First-principles data

Within r²SCAN+rVV10, H* on a-SiO2, OH density 4.1 nm⁻² (θ = 0.69 nm⁻²) (remark: one small patch, and a learned potential made the glass; the surface is metastable, as it has a lower form) is found to have a surface preparation energy (distortion to the adsorption geometry) of 0.00 eV, an interaction energy (E_int) of the distorted fragments, adsorbate and surface of -0.11 eV, a nonlocal dispersion contribution to the adsorption energy of -0.05 eV, an adsorption-induced change in zero-point energy of 0.03 eV and a highest harmonic wavenumber of the adsorbate of 253 1/cm.
adsorbed NbCl5 on hydroxylated alpha-Al2O3(0001), 15.3 bridging OH/nm² (intact molecule, surface coverage 0.73 nm^-2) was studied in r²SCAN+rVV10 (remark: a bond of the surface opens), where its surface preparation energy (distortion to the adsorption geometry) equals 1.99 eV, its E_def(adsorbate) equals 1.21 eV, its interaction energy (E_int) of the distorted fragments, adsorbate and surface equals -4.46 eV, its nonlocal dispersion contribution to the adsorption energy equals -0.50 eV, its adsorption-induced change in zero-point energy equals 0.02 eV and its highest harmonic wavenumber of the adsorbate equals 452 1/cm.
RuCp2 adsorbed on W(110), with half a layer of O in threefold hollows (2×1) (coverage 0.88 per nm², intact) was studied in r²SCAN+rVV10, where its surface preparation energy (distortion to the adsorption geometry) equals 0.02 eV, its E_def(adsorbate) equals 0.01 eV, its interaction energy (E_int) of the distorted fragments, adsorbate and surface equals -0.79 eV and its nonlocal dispersion contribution to the adsorption energy equals -0.53 eV.
Within r²SCAN+rVV10, InCl3 adsorbed on Ir(111), with a quarter layer of O in fcc hollows (2×2) (coverage 0.98 per nm², intact) (remark: partly dissociated, with a bond stretched by over 18%) is found to have a surface preparation energy (distortion to the adsorption geometry) of 0.20 eV, an E_def(adsorbate) of 2.46 eV, an interaction energy (E_int) of the distorted fragments, adsorbate and surface of -5.54 eV, a nonlocal dispersion contribution to the adsorption energy of -0.72 eV, an adsorption-induced change in zero-point energy of 0.02 eV and a highest harmonic wavenumber of the adsorbate of 383 1/cm.
atomic N adsorbed on hydroxylated anatase TiO2(001), with 4.7 terminal OH per nm² (θ = 0.78 nm⁻²) was studied in r²SCAN+rVV10 (remark: the real surface's reconstruction is left out; at best metastable, as a reacted form is lower in r2SCAN+rVV10; a bond of the surface opens), where its surface preparation energy (distortion to the adsorption geometry) equals 4.80 eV, its interaction energy (E_int) of the distorted fragments, adsorbate and surface equals -6.19 eV, its nonlocal dispersion contribution to the adsorption energy equals -0.11 eV, its adsorption-induced change in zero-point energy equals 0.11 eV and its highest harmonic wavenumber of the adsorbate equals 1342 1/cm.
EtSH adsorbed on Si0.5Ge0.5(100)-(2×1), with one H on each dimer atom (intact molecule, surface coverage 0.82 nm^-2) was studied in r²SCAN+rVV10 (remark: one random arrangement of the alloy), where its surface preparation energy (distortion to the adsorption geometry) equals 0.01 eV, its E_def(adsorbate) equals 0.00 eV, its interaction energy (E_int) of the distorted fragments, adsorbate and surface equals -0.29 eV and its nonlocal dispersion contribution to the adsorption energy equals -0.21 eV.
Within r²SCAN+rVV10, SiH3(NiPr2) on θ-TaN(0001) with a full NH layer in place of the next N layer (intact molecule, surface coverage 1.12 nm^-2) (remark: an idealized termination) is found to have a surface preparation energy (distortion to the adsorption geometry) of 0.01 eV, an E_def(adsorbate) of 0.00 eV, an interaction energy (E_int) of the distorted fragments, adsorbate and surface of -0.66 eV and a nonlocal dispersion contribution to the adsorption energy of -0.52 eV.
NF3 adsorbed on bare Cu(111) (coverage 1.14 per nm², intact) was studied in r²SCAN+rVV10 (remark: at best metastable, as a reacted form is lower in r2SCAN+rVV10), where its surface preparation energy (distortion to the adsorption geometry) equals 0.01 eV, its E_def(adsorbate) equals 0.00 eV, its interaction energy (E_int) of the distorted fragments, adsorbate and surface equals -0.23 eV, its nonlocal dispersion contribution to the adsorption energy equals -0.20 eV, its adsorption-induced change in zero-point energy equals 0.01 eV and its highest harmonic wavenumber of the adsorbate equals 994 1/cm.
Within r²SCAN+rVV10, SF6 at the β-Si3N4(0001) surface with F and NH densities of 6.0 and 6.0 per nm² (intact molecule, surface coverage 0.67 nm^-2) is found to have a surface preparation energy (distortion to the adsorption geometry) of 0.00 eV, an E_def(adsorbate) of 0.01 eV, an interaction energy (E_int) of the distorted fragments, adsorbate and surface of -0.32 eV and a nonlocal dispersion contribution to the adsorption energy of -0.23 eV.
Within r²SCAN+rVV10, SiH2(NHtBu)2 adsorbed on bare C54-TiSi2(001) (intact molecule, surface coverage 0.64 nm^-2) (remark: the thin slab distorts; the surface is metastable, as it has a lower form; at best metastable, as a reacted form is lower in r2SCAN+rVV10) is found to have a surface preparation energy (distortion to the adsorption geometry) of 0.52 eV, an E_def(adsorbate) of 2.49 eV, an interaction energy (E_int) of the distorted fragments, adsorbate and surface of -4.60 eV and a nonlocal dispersion contribution to the adsorption energy of -0.83 eV.
dicobalt hexacarbonyl tert-butylacetylene adsorbed on TiN(111), with a full layer of O in the places of the next N (intact molecule, surface coverage 0.68 nm^-2) was studied in r²SCAN+rVV10 (remark: an idealized termination), where its surface preparation energy (distortion to the adsorption geometry) equals 0.01 eV, its E_def(adsorbate) equals 0.02 eV, its interaction energy (E_int) of the distorted fragments, adsorbate and surface equals -0.83 eV and its nonlocal dispersion contribution to the adsorption energy equals -0.72 eV.
SiCl4/Si(100)-(2×1)-H (one H bonded to each dimer atom) (intact molecule, surface coverage 0.85 nm^-2) was studied in r²SCAN+rVV10, where its surface preparation energy (distortion to the adsorption geometry) equals 0.01 eV, its E_def(adsorbate) equals 0.00 eV, its interaction energy (E_int) of the distorted fragments, adsorbate and surface equals -0.31 eV, its nonlocal dispersion contribution to the adsorption energy equals -0.27 eV, its adsorption-induced change in zero-point energy equals 0.01 eV and its highest harmonic wavenumber of the adsorbate equals 610 1/cm.